DFT results

formula, space group, functional, remark, formation energy [eV per atom]
AlLuY2O, P4/mmm, r²SCAN, -, -1.47
Pt3Ti2ZrSi3, P3m1, HSE, -, -1.14
Zn2Ba2OSe2F2, I4/mmm, LDA, -, -2.43
GaAuAgMgCa, C222_1, r²SCAN+SOC, -, -0.46
TaHfYO6, P4_2nm, r²SCAN, -, -3.57
CsKS2, Imm2, r²SCAN, -, -1.09
SnPb2GeP4, I-4, PET-MAD-S 1.6 (machine-learned potential), -, 0.09
PtSn2S4Se2, C2/m, r²SCAN, doubtful: it includes the strain energy of another functional's geometry, -0.49
MgSnGe2O6, R3, rVV10, -, -1.83
CaLaZnTaO6, Cm, SevenNet-0+D3(BJ) (machine-learned potential), -, -2.93
Al2GaAs3, C222_1, PBEsol+D3(BJ), -, -0.33
Pb4Cd2Se5Te, P-3m1, HSE, -, -0.57
Ga2Cu2TiMg, P-3m1, r²SCAN, -, -0.32
WNbCN, Amm2, r²SCAN, -, -0.68
Sc2Au2C, R-3m, r²SCAN, -, -0.64
CaCu4Cd, F-43m, HSE, -, -0.14
Ba2SrZn, P4/mmm, r²SCAN+D3(BJ), doubtful: it includes the strain energy of another functional's geometry, -0.08
ZnSiN2, P3m1, LDA, doubtful: it includes the strain energy of another functional's geometry, -0.96
Ni2Ag2CaSrSi4, C222, mBEEF, -, -0.31
Nb2TaTiC2, P3m1, GGA-PBEsol, -, -0.59
V3Ta2HfC6, P4mm, SCAN, doubtful: it includes the strain energy of another functional's geometry, -0.57
LuZr2N3, P-3m1, r²SCAN, -, -2.01
AgCo2Ru, P3m1, LDA, doubtful: it includes the strain energy of another functional's geometry, 0.35
GaAgZr2, Fm-3m, r²SCAN, -, -0.32